crystal & symmetry & system & theory & remark & result \\
\hline
K2InScI6 & R3 & - & PBEsol & - & m_e* 0.90 mₑ \\
Sn6PtNi3Co2 & No. 6 & - & PBEsol & - & V/N 16.5 A^3/atom \\
Cd2SeTe & No. 38 & - & LDA & - & electronic density of states near the Fermi level (within about 0.2 eV) 0.255 states/eV per atom; average v_F 4.896 10⁵ m/s \\
AgRaSH & No. 129 & - & r²SCAN & - & incompressibility 45 GPa \\
SnZr5N8 & No. 216 & - & HSE06 & - & incompressibility 216 GPa \\
CSe2 & P42/mnm & at 4 GPa & r2SCAN+D3(BJ) & - & m_e* 0.60 mₑ \\
AlGa2Ni6 & No. 12 & - & LDA & - & calculated bandgap 0.00 eV \\
Ga3InP4 & No. 156 & biaxial ε_∥ = -3%, (10-10) plane & HSEsol & - & calculated E_g^dir 1.291 eV \\
Al12W & No. 204 & - & SevenNet-l3i5 (machine-learned potential) & - & V/N 16.8 A^3/atom \\
InAl2Fe3Co6 & No. 71 & - & PBEsol & - & a-axis length 4.030 Å; lattice parameter b 5.748 Å; c lattice constant 12.10 Å; ρ_calc 8.175 g/cm3; mean NN distance 2.421 Å; minimum distance from In to its nearest neighbors 2.531 Å \\
CaSr3O12 & No. 5 & - & GLLB-SC & - & m_e* 2.08 mₑ \\
PtNb & No. 62 & - & OFR2 & - & electronic density of states near the Fermi level (within about 0.4 eV) 0.714 states/eV per atom \\
Fe2Ni5Mn & No. 139 & - & r²SCAN & - & total magnetic moment per atom 1.55 μ_B/atom \\
SnNb2Ti & No. 131 & - & HSE06 & - & V/N 18.2 A^3/atom \\
AlPdZrLi & No. 215 & - & r²SCAN & - & electronic density of states near the Fermi level (within about 0.4 eV) 0.273 states/eV per atom; configurational energy (F-43m ordering taken as zero) 145.9 meV per atom \\
Ga4Rh4La3 & No. 71 & - & BEEF-vdW & - & V/N 21.5 A^3/atom \\
RuNi & No. 221 & - & mBEEF & - & electronic density of states near the Fermi level (within about 0.2 eV) 1.000 states/eV per atom; average v_F 5.102 10⁵ m/s \\
Ga4NP3 & No. 156 & +2% [1-100] uniaxial strain & r²SCAN & - & R(589 nm) 27.75 %; n(589 nm) 3.215; k at 589 nm 0.186; n(193 nm) 1.890; k at 193 nm 2.789 \\
HgCd7S6Se2 & No. 156 & - & LDA & doubtful: it includes the strain energy of another functional's geometry & E_f -0.58 eV/atom \\
Al3Pt2 & No. 164 & - & EV93 & - & calculated bandgap 0.00 eV \\
Al5Ni4Ru & No. 123 & - & r²SCAN & - & electronic density of states near the Fermi level (within about 0.2 eV) 0.459 states/eV per atom \\
SnCr2C & No. 160 & - & PBEsol & - & single-crystal elastic constant C12 93.17 GPa; single-crystal elastic constant C13 113.4 GPa; single-crystal elastic constant C33 286.0 GPa; single-crystal elastic constant C44 52.45 GPa; largest atomic spin magnetic moment 0.958 Bohr magnetons; Poisson's ratio (Voigt–Reuss–Hill average) 0.326 \\
alpha-N & No. 205 & at 2 gigapascals & HSE06+D3 & doubtful: the pseudopotential, basis or grid may have caused an error & m_e* 1.26 mₑ \\
InSe & No. 194 & wurtzite starting geometry & rVV10 & - & V/N 32.1 A^3/atom \\
Li5NaS6 & No. 155 & - & vdW-DF & - & hole conductivity effective mass (directional harmonic mean) 0.810 mₑ \\
SnAg2CaS4 & No. 121 & - & PBEsol & - & m_e* 0.20 mₑ \\
MoSnS4 & - & 2D sheet, strained +0.8% along both in-plane axes & LDA & - & conduction band minimum below the vacuum level 6.05 eV \\
Ni4Pt4Fe & No. 139 & - & MACE-MPA-0 (machine-learned potential) & - & V/N 13.3 A^3/atom \\
ZnCd3S3Te & No. 156 & -1% [11-20] uniaxial strain & r²SCAN & - & a-axis length 4.183 Å; c lattice constant 13.87 Å; ρ_calc 4.987 g/cm3; mean NN distance 2.506 Å; minimum distance from Te to its nearest neighbors 2.747 Å; first-shell Te bond distance (max.) 2.813 Å \\
ReMo2WS8 & - & 2D sheet, uniaxial Δa/a_0 = +2%, with a the shortest lattice vector & LDA & - & electronic density of states near the Fermi level (within about 0.2 eV) 0.337 states/eV per atom \\
Cd3Mg2S3Se2 & No. 44 & - & PBEsol & - & calculated E_g^dir 1.316 eV \\
Ru2Sr3Se7 & No. 139 & - & EV93 & - & electronic density of states near the Fermi level (within about 0.4 eV) 0.742 states/eV per atom \\